First-principles data

Si dangling bond (backed by two O and one Si) with added F near the interface of SiO2 on Si(001) (model 2), distance from interface 1 into the amorphous SiO$_{2}$: 0.9 Å / HISS (remark: one site in one model; the defect moves or rebonds away from this site; the site was built around H, so may be tight; a lower structure may be missing; not checked against measurements) / passivation reaction energy (negative if exothermic) exchanging atoms with F2 molecules (Fermi level at mid-gap of Si) -4.65 eV / passivation reaction energy (negative if exothermic) from HF, releasing 1/2 H2 (Fermi level at mid-gap of Si) -1.61 eV
O-vacancy–F complex near the SiO$_{2}$/Si$_{0.75}$Ge$_{0.25}$(001) interface (Si$_{0.75}$Ge$_{0.25}$ strained to Si), distance from interface 1 into the amorphous SiO$_{2}$: 5.6 Å / r2SCAN (remark: one site in one model; not checked against measurements) / passivation reaction energy (negative if exothermic) exchanging atoms with F2 molecules (Fermi level at mid-gap of Si0.75Ge0.25) -3.86 eV / passivation reaction energy (negative if exothermic) from HF, releasing 1/2 H2 (Fermi level at mid-gap of Si0.75Ge0.25) -1.04 eV